Computed values

| compound | space group | system | functional | remark | E_form [eV per atom] | experimental value |
|---|---|---|---|---|---|---|
| HfTiTe4 | P-4m2 | - | GGA-PBE | - | -0.40 | - |
| Y2AgO4 | I4/mmm | - | MACE-MPA-0 (machine-learned potential) | - | -2.59 | - |
| ZnSn3O4 | I4mm | - | r2SCAN+D3(BJ) | - | -1.34 | - |
| CaAl2TiO6 | R32 | - | GGA-PBEsol | - | -2.97 | - |
| Cd2PI | P3m1 | - | GGA-PBEsol | - | -0.25 | - |
| TaNbMoSi6 | P2221 | P2221 order with 100% unlike pairs | PET-OMat-S (machine-learned potential) | - | -0.48 | - |
| SnO2 | I4/mmm | - | LDA | doubtful: it includes the strain energy of another functional's geometry | -1.19 | SnO2 (tetragonal, P42/mnm): formation enthalpy = -580.7 kJ/mol (298 K) |
| ZrVSi2 | Pmc21 | - | PET-MAD-S 1.6 (machine-learned potential) | - | -0.59 | - |
| InSc2N3 | P-3m1 | - | GGA-PBE | - | -1.14 | - |
| Hf3WC4 | R-3m | - | GGA-PBE | - | -0.76 | - |
| Hg5Zn3S7Se | P3m1 | - | GGA-PBE | doubtful | -0.33 | - |
| ZrNb2N3 | C2/m | - | WC | doubtful: it includes the strain energy of another functional's geometry | -1.44 | - |
| WMo3S8 | Imm2 | - | LDA | doubtful: it includes the strain energy of another functional's geometry | -1.17 | - |
| KBeN | Cmce | - | r2SCAN+D4 | - | -0.65 | - |
| Ta2NbN3 | P-3m1 | - | GGA-PBE | - | -1.17 | - |
| rock-salt HfN | Fm-3m | - | PET-OMAD-S (machine-learned potential) | - | -1.94 | formation enthalpy = -88.2 kcal/mol (B1, 298 K) |